First-principles data

compound & symmetry & theory & V/N [Å³ per atom] \\
\hline
CsF2H & I4/mcm, tetragonal & PBE+D3 & 18.6 \\